DFT results

transition-state theory on ωB97M-V//r²SCAN+rVV10 run on methyl-functionalized amorphous SiO2 (model of SiOCH) with 2.8 Si-CH3/nm² and 1.4 OH/nm², (1,3-cyclohexadiene)(p-cymene)ruthenium adsorbed on a full inhibitor layer of (dimethylamino)trimethylsilane (bound by SiMe3(NMe2) + H* → SiC3H9* + C2H7N; 0.7 per nm²), 10 Pa gas pressure, 1.45 nm² cell (remark: not checked against measurements; one patch of a glass that a learned potential made; the slab may have a lower form; with estimated vibrations) finished: log10 of the equilibrium site occupancy (fraction of sites) by the intact molecule at 250 °C, neglecting reactions = -6.8